First-principles data

When LuNbCo2Ge4 (Immm) is calculated with DFT-r2SCAN, the square root of the Fermi-surface average of v_F² is 3.19 10⁵ m/s and the ωp,max/ωp,min is 1.33.
When K2Dy4Cu4S9 (C2/m) is calculated with DFT-r2SCAN, the total (electronic + ionic) dielectric constant is 13.5.
When LiAgPdCl6 (P312) is calculated with DFT-HSE06, the theoretical band gap is 0.87 eV.
We ran DFT-r2SCAN on LiAuGa (F-43m) and found that its mass per unit volume is 8.25 g/cm³, its decomposition energy ΔEd (compound minus competing phases) is 137 meV/atom, its cohesive energy per atom is 2.97 eV per atom and its density of states at the Fermi level is 0.42 per eV per atom.